{"compound": "RbN3", "space_group": "P4/mmm", "system": "+3% biaxial strain parallel to (100), zero out-of-plane strain", "method": "PET-MAD-S 1.6 (machine-learned potential)", "energy relative to the unstrained structure [meV per atom]": 6.444, "average in-plane stress (σxx + σyy)/2 (tensile > 0) [GPa]": 1.609}
{"compound": "cubic BaF2", "system": "uniaxially strained by +2.4% along [001]", "method": "PET-OMat-S+D3(BJ) (machine-learned potential)", "energy relative to the unstrained structure [meV per atom]": 2.448, "uniaxial stress (+ tensile, − compressive) [GPa]": 1.604}
{"compound": "NiB", "space_group": "Cmcm", "system": "-0.8% biaxial strain in the (100) plane", "method": "PET-OMAD-S (machine-learned potential)", "energy relative to the unstrained structure [meV per atom]": 1.126, "average in-plane stress (σxx + σyy)/2 (tensile > 0) [GPa]": -2.944}
{"compound": "KTaO3", "space_group": "Pm-3m", "system": "uniaxially strained by -4.5% along [001]", "method": "PET-OMAD-S (machine-learned potential)", "energy relative to the unstrained structure [meV per atom]": 39.02, "uniaxial stress (+ tensile, − compressive) [GPa]": -23.67}
{"compound": "zinc-blende BeSe", "space_group": "F-43m", "system": "+1.5% uniaxial strain along [111]", "method": "LDA", "energy relative to the unstrained structure [meV per atom]": 1.719, "uniaxial stress (+ tensile, − compressive) [GPa]": 2.422}
{"compound": "delafossite CuGaO2", "system": "+2.4% equibiaxial strain in (0001)", "method": "PET-OMat-S (machine-learned potential)", "energy relative to the unstrained structure [meV per atom]": 9.640, "average in-plane stress (σxx + σyy)/2 (tensile > 0) [GPa]": 5.449}
{"compound": "hexagonal ZnS", "system": "+0.8% equibiaxial strain in (0001)", "method": "PET-OMat-S (machine-learned potential)", "energy relative to the unstrained structure [meV per atom]": 1.220, "average in-plane stress (σxx + σyy)/2 (tensile > 0) [GPa]": 1.192}
{"compound": "TiSb2", "space_group": "I4/mcm", "system": "+0.5% equibiaxial strain in (001)", "method": "PET-OMat-S (machine-learned potential)", "energy relative to the unstrained structure [meV per atom]": 0.551, "average in-plane stress (σxx + σyy)/2 (tensile > 0) [GPa]": 0.761}
{"compound": "w-BN", "space_group": "P63mc", "system": "+2% biaxial strain in the (10-10) plane", "method": "PBEsol", "energy relative to the unstrained structure [meV per atom]": 14.22, "average in-plane stress (σxx + σyy)/2 (tensile > 0) [GPa]": 19.11}
{"compound": "YAlN2", "space_group": "P3m1", "system": "+3% equibiaxial strain in (0001)", "method": "LDA", "energy relative to the unstrained structure [meV per atom]": 11.50, "average in-plane stress (σxx + σyy)/2 (tensile > 0) [GPa]": 4.303}
{"compound": "Cu", "space_group": "Fm-3m", "system": "+1.6% biaxial strain in the (001) plane", "method": "PBE", "remark": "doubtful", "energy relative to the unstrained structure [meV per atom]": 1.036}
{"compound": "rocksalt HfC", "space_group": "Fm-3m", "system": "-1% equibiaxial strain in (001)", "method": "PET-OMAD-S (machine-learned potential)", "energy relative to the unstrained structure [meV per atom]": 4.474, "average in-plane stress (σxx + σyy)/2 (tensile > 0) [GPa]": -5.985}
{"compound": "ZrPtGe", "space_group": "F-43m", "system": "+1% equibiaxial strain in (111)", "method": "PBE", "energy relative to the unstrained structure [meV per atom]": 2.994, "average in-plane stress (σxx + σyy)/2 (tensile > 0) [GPa]": 2.550}
{"compound": "face-centered cubic Au", "system": "-1% equibiaxial strain in (001)", "method": "PBEsol", "remark": "doubtful", "energy relative to the unstrained structure [meV per atom]": -0.181}
{"compound": "CaZn2P2", "space_group": "P-3m1", "system": "uniaxially strained by -3% along [0001]", "method": "PET-OMat-S (machine-learned potential)", "energy relative to the unstrained structure [meV per atom]": 6.086, "uniaxial stress (+ tensile, − compressive) [GPa]": -3.268}
{"compound": "rocksalt NaF", "space_group": "Fm-3m", "system": "uniaxial [111] strain of +2%, laterally clamped", "method": "PBEsol", "energy relative to the unstrained structure [meV per atom]": 1.222, "uniaxial stress (+ tensile, − compressive) [GPa]": 1.647}
{"compound": "fluorite-type CoSi2", "system": "uniaxial [001] strain of +1.5%, laterally clamped", "method": "GFN1-xTB (tight binding)", "energy relative to the unstrained structure [meV per atom]": 2.071, "uniaxial stress (+ tensile, − compressive) [GPa]": 3.041}
{"compound": "rhombohedral Sb", "space_group": "R-3m", "system": "+2% biaxial strain parallel to (0001), zero out-of-plane strain", "method": "vdW-DF-cx", "energy relative to the unstrained structure [meV per atom]": 9.152, "average in-plane stress (σxx + σyy)/2 (tensile > 0) [GPa]": 2.307}
{"compound": "ScInN2", "space_group": "R-3m", "system": "+5.4% shear strain between [0001] and [1-100]", "method": "PBE", "energy relative to the unstrained structure [meV per atom]": 8.466, "shear stress τ [GPa]": 4.073}
{"compound": "ordered Mg0.5Zn0.5Se", "space_group": "R-3m", "system": "+1% equibiaxial strain in (0001)", "method": "SevenNet-l3i5 (machine-learned potential)", "energy relative to the unstrained structure [meV per atom]": 1.629, "average in-plane stress (σxx + σyy)/2 (tensile > 0) [GPa]": 1.272}
{"compound": "2H-Si0.5Ge0.5", "system": "-2.4% biaxial strain parallel to (0001), zero out-of-plane strain", "method": "PBEsol", "energy relative to the unstrained structure [meV per atom]": 17.62, "average in-plane stress (σxx + σyy)/2 (tensile > 0) [GPa]": -5.725}
{"compound": "Mg2Si", "space_group": "Fm-3m", "system": "-1.6% biaxial strain in the (001) plane", "method": "r2SCAN+D3(BJ)", "energy relative to the unstrained structure [meV per atom]": 5.189, "average in-plane stress (σxx + σyy)/2 (tensile > 0) [GPa]": -2.496}
{"compound": "spinel Mg2SiO4", "system": "+1.6% biaxial strain parallel to (001), zero out-of-plane strain", "method": "PBEsol", "energy relative to the unstrained structure [meV per atom]": 5.827, "average in-plane stress (σxx + σyy)/2 (tensile > 0) [GPa]": 6.434}
{"compound": "AlB2-type ZrB2", "system": "+1% equibiaxial strain in (10-10)", "method": "MACE-MPA-0 (machine-learned potential)", "energy relative to the unstrained structure [meV per atom]": 3.868, "average in-plane stress (σxx + σyy)/2 (tensile > 0) [GPa]": 5.906}